Computed values

Ta2O5 (amorphous), reaction Ta-O + H2 → Ta-H + H-O of one molecule with one Ta-O bond, site selected as typical, Ta–O distance 2.02 Å, first shell of 6 O for the attacked Ta and 2 Ta for the leaving O, Ta–O–Ta = 167°
functional: r²SCAN on r²SCAN+rVV10 geometries
remark: the same calculation in r2SCAN+rVV10 missed its lab check on reaction energies; a learned potential made the glass; other bonds change too; the search is unsure in glasses with a metal; reducing the cations instead may be far more favourable; the attacked bond doesn't fully break
energy of reaction from the separated gas molecule and glass, negative when energetically favored: 1.35 eV

amorphous WO3 with 4.1 × 10¹⁴ OH/cm² (model of W native oxide), reaction O-H* + HfI4 → O-HfI3* + HI, 1.46 nm² supercell, gas pressure 10 Pa
functional: transition-state theory on HSE06-D3(BJ)//r²SCAN+rVV10
remark: r2SCAN+rVV10 missed its lab check on sticking probabilities; one patch of a glass that a learned potential made
log10 of the site-normalised net rate (s⁻¹) at 150 °C, parallel reactions not considered: 4.0
log10 of the site-normalised net rate (s⁻¹) at 250 °C, parallel reactions not considered: 3.9
log10 of the site-normalised net rate (s⁻¹) at 350 °C, parallel reactions not considered: 3.9
log10 of the site-normalised net rate (s⁻¹) at 450 °C, parallel reactions not considered: 3.9

reaction Al(Cp)* → Al* + (Cp)* on Al/Co-terminated CoAl(110)
functional: RPBE//rev-vdW-DF2
activation energy from the adsorbed reactant: 1.55 eV
transition-state energy relative to the gas-phase reactant: -0.76 eV

InP (space group F-43m) doped with 7.3×10²⁰ cm⁻³ Se occupying 3.7% of the P sublattice, without spin-orbit coupling, r2SCAN+rVV10 cell size and shape kept as before doping, periodically spaced neutral dopants
functional: DFT (r2SCAN)
remark: the same calculation in HSE06 missed its lab check; the sampled k-points may miss some valleys
shift of the absorption edge to higher energy in the dopant-free host with the same number of extra electrons in jellium: 1.021 eV
m*_opt (undoped host + jellium, same electron concentration): 0.276 mₑ
unscreened plasma frequency of the undoped host with the same number of electrons in a jellium background: 1.91 eV

O–Si bond cleavage in adsorbed SiO, leaving O* and Si*, on IrAl(110) with mixed Al/Ir termination
functional: harmonic transition-state theory on optB88-vdW//rev-vdW-DF2
remark: the same calculation in rev-vdW-DF2 missed its lab check on barriers; a pose that displaces a surface atom is lower; only an estimate, as no saddle converged
log10 of the forward rate coefficient in s⁻¹ at 200 °C: 8.3
log10 of the forward rate coefficient in s⁻¹ at 300 °C: 9.0
log10 of the forward rate coefficient in s⁻¹ at 400 °C: 9.5

the reaction SiCl* → Cl* + Si* on Si-terminated tetragonal MoSi2(112)
functional: harmonic transition-state theory on rev-vdW-DF2
remark: this method missed its lab check on barriers; the saddle has no imaginary mode on a rigid slab; the saddle is mainly another motion than the bond's breaking
log10 of the site-normalized backward rate constant in s⁻¹ at unit coverages, 300 °C: 4.7

bare Cu(111), octylphosphonic acid adsorbed, 1.48 nm² cell
functional: rev-vdW-DF2//r²SCAN+rVV10
remark: this method missed its lab check on desorption; crowded by its periodic images
adsorption energy of the intact molecule, negative when bound: -1.43 eV

gaseous SiMe2(NEt2), name: (diethylamido)dimethylsilicon
functional: B2GP-PLYP-D3(BJ)//ωB97X-D3(BJ)
remark: not checked against measurements
vertical ionisation energy (VIE): 6.23 eV
first adiabatic ionization energy: 5.24 eV
EA_v: 0.09 eV
EA_ad: 0.78 eV
anion vertical detachment energy: 1.53 eV

monoclinic ZrO2, oxygen–zirconium divacancy, charge -3, spin 1/2, on the O site with 3 Zr at a mean 2.09 Å, about C1 symmetry, nucleus: O with 4 Zr at 2.11 to 2.30 Å, 2.11 Å from the atom with the most spin
functional: r²SCAN on HSE06 geometries
¹⁷O quadrupolar coupling constant C_Q: -0.89 MHz
integrated spin magnetization in the atom's Voronoi volume: 0.013 electrons

gas-phase reaction Al(acac)I2 → Al(CH3)I2 + CH3C(O)CHCO, acac: acetylacetonate
functional: PBE0-D3(BJ)
remark: the same calculation in ωB97M-V missed its lab check on main-group barriers; the saddle lies below the separated products; a bond opens before this saddle, over an unknown barrier
activation enthalpy ΔH‡ at 298 K, one step: 277.9 kJ mol⁻¹
transition-state entropy relative to reactants at 298 K and 1 bar, one step: 7 J/(mol K)

SiCl4* on Ir(111)
functional: optB88-vdW//rev-vdW-DF2
remark: the same calculation in rev-vdW-DF2 missed its lab check on binding energies
harmonic ΔG_ads at 200 °C, 10 Pa: 0.58 eV
harmonic ΔG_ads at 300 °C, 10 Pa: 0.81 eV
harmonic ΔG_ads at 400 °C, 10 Pa: 1.03 eV

amorphous Ga-Zn mixed oxide with a molar Ga-to-Zn ratio of 5:1, Ga atom (bonded to 5 O; 3.20 Å from the defect) at interstitial H (charge -1; as H on metal; nearest metals Zn at 1.7 Å, Ga at 1.7 Å, Zn at 3.1 Å, Ga at 3.2 Å and Zn at 3.2 Å)
functional: DFT (r2SCAN)
remark: such values missed their lab check; a learned potential made the glass; usually not the lowest form at this charge; includes a lasting rearrangement of the glass
⁷¹Ga NMR quadrupolar coupling parameter C_Q: 13.4 MHz
electric-field-gradient (EFG) asymmetry η: 0.68

NH3 adsorbed on graphite(0001), molecularly adsorbed at 0.77 per nm²
functional: r²SCAN+rVV10
q_ads (Bader, net): 0.00 e
adsorption-induced work function change: -0.09 eV

reaction in which peracetic acid oxidizes the Ge–Si bond of the SiGe model cluster Ge(SiH3)2F–SiH3 in water, reactants plus 3 explicit H2O, etchant conc. 1 M, multistep oxidative route
functional: r²SCAN-D4/SMD//B3LYP-D4
remark: this method missed its lab check; the change with temperature is unreliable; ωB97M-V's barriers for Ge and SiGe are far above those from measured etch rates
common logarithm of the transition-state theory (TST) rate per bond per second in 1 molar etchant at 80 °C: 2.0

bare Ru(0001), (cyclopentadienyl)trimethoxohafnium adsorbed, 1.01 nm² cell
functional: optB88-vdW//r²SCAN+rVV10
remark: not checked against measurements
adsorption energy of the intact molecule, negative when bound: -2.47 eV

the reaction SiH2Cl2* → SiHCl2* + H* on Si-terminated CoSi2(111) precovered with 16.1 Si per nm², 1.12 nm² cell
functional: RPBE//rev-vdW-DF2
remark: not checked against measurements
reaction energy with each species adsorbed separately: -0.66 eV

wurtzite AlN in P63mc, vacancy of N, net spin 1 μB at charge +2 and 0 μB at charge +1
functional: HISS
remark: such values missed their lab check
structural relaxation energy of the q = +2 state from the atomic positions of the q = +1 state: 1.20 eV
Huang–Rhys factor on the q = +2 potential energy surface, starting from the q = +1 structure: 34
energy of the effective phonon mode at charge +2, 1D configuration coordinate for the +2/+1 transition: 31 meV
structural relaxation energy of the q = +1 state from the atomic positions of the q = +2 state: 1.31 eV
Huang–Rhys factor on the q = +1 potential energy surface, starting from the q = +2 structure: 30
energy of the effective phonon mode at charge +1, 1D configuration coordinate for the +2/+1 transition: 39 meV

gas-phase reaction HfEtCl3 → HfHCl3 + C2H4
functional: ωB97M(2)//PBE0-D3(BJ)
remark: not checked against measurements; the saddle lies below the separated products
ΔH‡_298K for a single step: 130.0 kJ mol⁻¹

rearranged configuration of F-bearing a-Al2O3 after F-for-O substitution (2.7 O nm⁻², 2 F per O), reaction O(surface) + F2(g) → 2 F(surface) + 1/2 O2(g), simulation cell with a 1.11 nm² cross-section parallel to the surface
functional: rev-vdW-DF2//r²SCAN+rVV10
remark: not checked against measurements; one patch of a glass that a learned potential made
average reaction energy from zero to this coverage: -4.46 eV

CuAu-ordered GaAlAs2 in P-4m2, molybdenum substitutional on gallium, alloy with ordered site occupancies
functional: DD-RSH-CAM
closest molybdenum–arsenic distance, charge state +1: 2.46 Å
distance of the Mo atom from the lattice site, charge +1: 0.04 Å
closest molybdenum–arsenic distance, charge state 0: 2.50 Å
distance of the Mo atom from the lattice site, charge 0: 0.03 Å
closest molybdenum–arsenic distance, charge state -1: 2.53 Å
distance of the Mo atom from the lattice site, charge -1: 0.02 Å

gaseous IrCl(OH)⁺, singlet, cation of: chloro(hydroxo)iridium
functional: ωB97M-V//ωB97X-D3(BJ)
remark: a ground state's spin is unsure; spin-contaminated
S–T gap E_triplet − E_singlet (without ZPVE): 0.03 eV
relative electronic energy of the quintet (singlet = 0): 0.04 eV

gas-phase DEA reaction GeCl(NH2) + e⁻ → Ge(NH2) + Cl⁻
functional: ωB97M-V//ωB97X-D3(BJ)
remark: not checked against measurements
thermochemical onset at 0 K: 0.61 eV

gaseous BMe(NH2)2, name: diamino(methyl)borane
functional: ωB97M-V without VV10//ωB97X-D3(BJ)
magnitude of the dipole moment: 1.04 D

gas-phase electron–TaCl4Br collision process yielding the TaCl3Br⁺ fragment ion, a neutral Cl atom and 2 free electrons
functional: ωB97M-V//ωB97X-D3(BJ)
remark: not checked against measurements
thermochemical onset at 0 K: 10.70 eV

Cl-transfer step from adsorbed SiHCl to the Ni(111) surface, SiHCl* → SiH* + Cl*
functional: harmonic transition-state theory on optB88-vdW//rev-vdW-DF2
remark: the same calculation in rev-vdW-DF2 missed its lab check on barriers
log10 of the forward rate coefficient in s⁻¹ at 200 °C: 10.8
log10 of the forward rate coefficient in s⁻¹ at 300 °C: 11.1
log10 of the forward rate coefficient in s⁻¹ at 400 °C: 11.3
log10 of the site-normalized backward rate constant in s⁻¹ at unit coverages, 300 °C: 7.8

amorphous In-Ga mixed oxide with a molar In-to-Ga ratio of 1:1, Ga atom (bonded to 4 O; 2.55 Å from the defect) at interstitial H (charge -1; as H on metal; nearest metals Ga at 1.6 Å, Ga at 2.5 Å, Ga at 2.5 Å, In at 2.9 Å and Ga at 3.2 Å)
functional: DFT (r2SCAN)
remark: not checked against measurements; a learned potential made the glass; usually not the lowest form at this charge; without the cell's charged background, about 0.2 eV higher per unit of positive charge; with the core hole its sign may differ
initial-state chemical shift of the Ga 1s binding energy from its mean in the defect-free film: -0.12 eV
initial-state ΔBE(Ga 1s) vs. the same atom without the defect: -0.08 eV

Si2 Ti1 in Fddd, tungsten substitutional on titanium, a < b < c
functional: RPBE
remark: not checked against measurements
relative formation energy of W (most stable site = 0) under extreme Ti-rich conditions, at which a native defect forms at no energy cost: 0.00 eV
relative formation energy of W (most stable site = 0) under extreme Si-rich conditions, at which a native defect forms at no energy cost: 0.00 eV
E_f − E_f,min for W sites at mid-range chemical potentials: 0.00 eV

a-InGaZnO4, Zn atom (bonded to 4 O; 3.98 Å from the defect) at interstitial H (charge +1; as a hydroxyl; nearest metals Zn at 2.3 Å, Zn at 2.6 Å, Zn at 2.6 Å, Zn at 2.7 Å and Ga at 2.8 Å)
functional: LAK on r²SCAN geometries
remark: such values missed their lab check; a learned potential made the glass
zinc-67 quadrupolar coupling C_Q: 15.9 MHz

cubic Sc2O3 in Ia-3, vacancy of Sc, charge -3, on the Sc site with 6 O at 2.12 Å, atom: O with 3 Sc at 1.97 to 2.08 Å, 2.4 Å from the defect
functional: r²SCAN ΔSCF
remark: such values missed their lab check
O 1s XPS chemical shift relative to the defect-free host: -1.37 eV
initial-state contribution to the O 1s core-level shift relative to the perfect crystal: -1.32 eV
screening contribution to the O 1s binding-energy shift with respect to the pristine crystal: -0.05 eV

paired Al_Zr and V_O at the 180° DW on (100) in o-ZrO2 (Pca2_1), with the tetragonal pattern reversed and the polar layers in register, charge +1, defect at (0, 0, 0) and (0.25, -0.25, -0.25) of the non-polar parent's cell, 3-fold O site, one defect per 51 Å² of wall
functional: PBEsol on r²SCAN+rVV10 geometries
remark: not checked against measurements; the defect partly reverses its neighbours; the defect changes its form as the wall passes; uncorrected for its images' field, which can attract the wall
defect energy offset between the two domains, magnitude: 0.361 eV

HfOsSi in P-62m
functional: hybrid DFT (HSE06)
remark: not checked against measurements; the lattice has imaginary phonons at 295 K in one or more functionals
resistivity–mean free path product for transport along a, constant-λ approximation: 39.0 ×10⁻¹⁶ Ω m²
ρλ along the c axis at constant λ: 7.01 ×10⁻¹⁶ Ω m²
directionally averaged resistivity–mean free path product, constant-λ approximation: 15.5 ×10⁻¹⁶ Ω m²

CuCl(110), ligand transfer Cl* + H(Me2amd) → Me2amd* + HCl (Me2amd = N,N'-dimethylacetamidinate), which hands Me2amd to a top Cu atom (originally bonded to 3 Cl), simulation cell with a 1.60 nm² cross-section parallel to the surface
functional: RPBE//r²SCAN+rVV10
remark: r2SCAN+rVV10 missed its lab check on barriers; a higher saddle may lie on the way; the product has a lower form; the whole slab distorted, so it may not be the real surface
E_a,overall (largest rise from any state to a later one, incl. desorption): 1.62 eV